Computed values

r2SCAN meta-GGA run on rhombohedral B2Al3P5 in R3m, rhombohedral finished: hole conductivity effective mass (directional harmonic mean) = 0.351 m₀
BEEF-vdW run on Be4Mg2SeTe5 in Cm (remark: doubtful) finished: electron band mass = 0.41 m₀